| Formula | Space group | Case | Theory | Remark | Result |
|---|---|---|---|---|---|
| α-cristobalite SiO2(101) surface with 4.9 single silanol groups per nm² | - | band of the Si-Cl stretch of Cl bonded to Si (mixed with the skeletal bend at Si bonded to two C, Cl and O; one mode per cell) at the reacting site after the step O-H* + SiMe3Cl → O-SiMe2Cl* + CH4, computational cell 1.6 nm² in area | rev-vdW-DF2 | such values missed their lab check in r2SCAN+rVV10; the product may have lower forms | ν̃_harm 439 cm-1 |
| clean Si(001)-2×1 | - | band of the bend of SiH bonded to three Si (2 modes per cell) at the reacting site after the step GeH4(g) → GeH3* + H* (at the two atoms of one dimer (bare Si and bare Si)), 2.4 nm² cell | rev-vdW-DF2 | the product may have lower forms | intensity-weighted average harmonic wavenumber 591 cm-1 |
| β-Si3N4(0001) with 6.0 NH2 and 6.0 NH per nm² | - | band of the bend of NH bonded to two Si (one mode per cell) at the reacting site before the step N-MoF5* + N2H4 → N-MoF4(NHNH2)* + HF (earlier: MoF6 binds at N-H and loses F as HF; one surface proton had also moved), 1.5 nm² cell | r2SCAN+rVV10 | such values missed their lab check in r2SCAN+rVV10 | ν̃_harm 1227 cm-1; harmonic wavenumber after deuteration (H → D) 1025 cm-1 |
| sapphire (aluminum(III) oxide) | - | substitutional Ge on the Al site paired with interstitial H, charge -2, C3 symmetry, local vibrational mode: the 2nd highest of 2, a bend or wag of H across its bonds to Ge and Al, 2-fold degenerate | r2SCAN meta-GGA | - | ν_harm 1220 cm-1; harmonic vibrational frequency ω calculated with the smaller number of displacements used for comparing DFT functionals 1222 cm-1; harmonic frequency with the defect's H replaced by D 899 cm-1 |
| monoclinic ZrO2 | P21/c | interstitial H next to interstitial O, charge +1, at a 3-fold site of O, C1 symmetry, local vibrational mode: the 3rd highest of 3, a bend or wag of H across its bond to O | PBEsol at r2SCAN's lattice | - | ν_harm 862 cm-1 |
| otherwise H-covered Si0.5Ge0.5(001)-2×1 | - | band of the rock of SiH3 bonded to Si (mixed with the motion of the slab's own bonds; 4 modes per cell) at the reacting site after the step Si2H6(g) → SiH3* + SiH3* (at the two atoms of one dimer (bare Si and bare Si)), 2.5 nm² cell | DFT (PBEsol) | the product may have lower forms | intensity-weighted average harmonic wavenumber 488 cm-1 |
| monoclinic hafnium(IV) oxide | - | substitutional Si on the Hf site paired with interstitial N, charge +1, C1 symmetry, local vibrational mode: the highest of 4 | RPBE at r2SCAN's lattice | its lab check passed, but had no case like this | ν_harm 987 cm-1 |
| 4H-carborundum | P6_3mc, #186 | Si interstitial, 4H polytype, charge 0, Cs symmetry, local vibrational mode: the highest of 4 found about its light atoms, mainly a stretch of C-Si | HSE06 at r2SCAN's lattice | further local modes may be missing | ν_harm 1038 cm-1 |